DFT results

Within rev-vdW-DF2, H2O2/Co(0001) (remark: some starts fell apart, so it may be short-lived) is found to have a ΔZPE of adsorption of 0.01 eV, a net charge of the adsorbed species by Bader analysis of -0.09 e, a work function shift on adsorption at 1 adsorbate per 0.85 nm² of 0.00 eV and an upper end of the adsorbate's harmonic vibrational spectrum of 3499 cm⁻¹.
Within rev-vdW-DF2, CH3CHCHC(CH3)O on the Al/Cu-terminated (101) facet of the θ phase of CuAl2 is found to have a ΔZPE of adsorption of 0.02 eV, a net charge of the adsorbed species by Bader analysis of -1.35 e, a work function shift on adsorption at 1 adsorbate per 1.41 nm² of -0.31 eV and an upper end of the adsorbate's harmonic vibrational spectrum of 3045 cm⁻¹.
Within rev-vdW-DF2, CH3Cl adsorbed on Al-terminated Ni2Al3(10-11) is found to have a ΔZPE of adsorption of 0.02 eV, a net charge of the adsorbed species by Bader analysis of -0.10 e, a work function shift on adsorption at 1 adsorbate per 1.21 nm² of -0.58 eV and an upper end of the adsorbate's harmonic vibrational spectrum of 3089 cm⁻¹.
Within rev-vdW-DF2, Al(CH3)3 adsorbed on Al/Cu-terminated η2-CuAl(001) (axes b < c < a) is found to have a ΔZPE of adsorption of 0.03 eV, a net charge of the adsorbed species by Bader analysis of -0.28 e, a work function shift on adsorption at 1 adsorbate per 1.23 nm² of -0.27 eV and an upper end of the adsorbate's harmonic vibrational spectrum of 3009 cm⁻¹.